{"compound": "zincblende silicon carbide", "system": "substitutional W impurity at the Si site, q = +1, S = 1/2, n_def = 1 × 10²⁰ cm⁻³, no scattering by free electrons or holes", "method": "r2SCAN + T-matrix and Boltzmann transport", "remark": "this method missed its lab check on dopants that give free carriers; leaves out scattering by the defect's spin or reorientation; the force constants are rough", "mean inverse phonon lifetime at 2 THz from the defect mass difference alone [ns⁻¹]": 3.2, "mean inverse phonon lifetime at 3 THz from the defect mass difference alone [ns⁻¹]": 39, "mean inverse phonon lifetime at 4 THz from the defect mass difference alone [ns⁻¹]": 620, "mean inverse phonon lifetime at 6 THz from the defect mass difference alone [ns⁻¹]": 140, "mean inverse phonon lifetime at 8 THz from the defect mass difference alone [ns⁻¹]": 66, "mean inverse phonon lifetime at 12 THz from the defect mass difference alone [ns⁻¹]": 62}